{"formula": "CaAl2Si2O7(OH)2·H2O", "sg": "Cmcm", "xc": "r2SCAN", "remark": "has imaginary modes; without LO-TO splitting", "highest phonon wavenumber at q = 0 (without LO–TO splitting) [1/cm]": 3722}
{"formula": "cubic MnZrF6", "sg": "Fm-3m", "xc": "r2SCAN+U", "remark": "has imaginary modes; without LO-TO splitting", "highest phonon wavenumber at q = 0 (without LO–TO splitting) [1/cm]": 642}